Simulation summary

Formula & Space group & System & Theory & Remark & Principal value of A(⁶⁹Ga) closest to zero [MHz] & ⁶⁹Ga principal hyperfine coupling constant (second largest in magnitude) [MHz] & Largest-magnitude principal value of the ⁶⁹Ga hyperfine tensor [MHz] \\
\hline
wurtzite gallium(III) nitride & #186 & ($\mathrm{Va_{Ga}}$–$\mathrm{O_{N}}$) defect complex, charge 0, spin 1, about Cs symmetry, nucleus: Ga with 4 N at 1.93 to 1.94 Å, 1.93 Å from the atom with the most spin, mean of 2 alike & DFT-HSE06 & the ground state is unsure; the isotropic part lacks core polarization & -44.7 & -49.6 & -51.0 \\